First-principles data

gas-phase reaction of WBr₅ with HN(CH₃)₂ to form W(N(CH₃)₂)Br₄ by proton transfer and HBr elimination by ωB97X-D3(BJ) -> W–N internuclear separation for the new bond in the first-listed product 1.85 angstrom, Mayer bond order of the new W-N bond in the first product 1.39, q_W (Hirshfeld, product 1) 0.45 e, H–Br internuclear separation for the new bond in the second-listed product 1.42 angstrom, BO_Mayer(H–Br) of the new bond in product 2 0.99